- Mg3CdAt8 (I-42m): rVV10 compression modulus 16 GPa
- Rb₂SrSn₂Se₄ (C2/m, no. 12): GGA-PBEsol compression modulus 22 GPa
- IrPt₄Al₅ (P4/m, no. 83): GGA-PBEsol compression modulus 207 GPa
- BeHgMgTe3 (Imm2): MACE-MPA-0 (machine-learned potential) compression modulus 44 GPa
- Ni₅GeAs (P4/mmm, no. 123): GGA-PBEsol compression modulus 198 GPa
- CdSb₂ (I4₁22, no. 98): LDA compression modulus 40 GPa
- KLiMgTe₂ (I4̄m2, no. 119): GGA-PBEsol compression modulus 20 GPa
- Hf₆Mo₃TlIn₂ (Cmmm, no. 65): GGA-PBEsol compression modulus 134 GPa
- Sr₂ZnGa₃ (Pmm2, no. 25): GGA-PBEsol (remark: doubtful: it relaxed to a cell whose proportions differ from the given one's by over 8%) compression modulus 43 GPa
- BeHgGeTe₄ (I4̄, no. 82): HISS compression modulus 38 GPa
- SrIrGe₂ (R3̄m, no. 166): LDA compression modulus 92 GPa
- Zr₂W₃Al (R3̄m, no. 166): GGA-PBEsol compression modulus 192 GPa
- Cd₃HgSSe₃ (Pm, no. 6): PET-MAD-S 1.6 (machine-learned potential) compression modulus 50 GPa
- Cs5F4I (C2/m): PET-MAD-S 1.6 (machine-learned potential) compression modulus 12 GPa
- V3TiC2Ge2 (P3m1): PET-OMat-S (machine-learned potential) compression modulus 173 GPa
- Ca2Zr2PbGeO10 (P1): SevenNet-l3i5 (machine-learned potential) compression modulus 103 GPa
- ordered AlP₀.₇₅As₀.₂₅ (Amm2, no. 38): GGA-PBEsol compression modulus 83 GPa
- WPtS₃Se (Cm, no. 8): rVV10 compression modulus 44 GPa
- Ru3AgCu2 (P4/mmm): PET-OMAD-S (machine-learned potential) compression modulus 211 GPa
- InAlPBi (Pmc21): PET-OMat-S (machine-learned potential) compression modulus 46 GPa
- ordered Li₃Sb₀.₅As₀.₅ (P3̄m1, no. 164), periodic 2/2 multilayer: PET-OMAD-S (machine-learned potential) compression modulus 31 GPa
- NaGeO₆I (P312, no. 149): SevenNet-0 (machine-learned potential) compression modulus 61 GPa
- ordered Mg₁.₅Zn₀.₅Si (Pn3̄m, no. 224): GGA-PBEsol compression modulus 60 GPa
- K₂TlInBr₄ (P2/m, no. 10): MACE-MPA-0 (machine-learned potential) compression modulus 16 GPa
- GaAl₆P₂As₅ (R3m, no. 160): PET-OMat-S (machine-learned potential) compression modulus 70 GPa
- AgAlGeO₄ (I4̄, no. 82): GGA-PBEsol compression modulus 76 GPa
- NbPd₆Sb (P4/mmm, no. 123): GGA-PBEsol compression modulus 195 GPa
- Rb₂SBr₄ (I4/mmm, no. 139): LDA compression modulus 15 GPa
- Na₂CuAsSe₄ (I4̄2m, no. 121): MACE-MPA-0 (machine-learned potential) (remark: doubtful: the cell is unstable against strain in DFT) compression modulus 28 GPa
- VMnFeSn (F4̄3m, no. 216): optPBE-vdW compression modulus 198 GPa
- LiTi₂As₃ (P4̄m2, no. 115): GGA-PBEsol compression modulus 107 GPa
- Sn2AsS (R-3m): r²SCAN compression modulus 64 GPa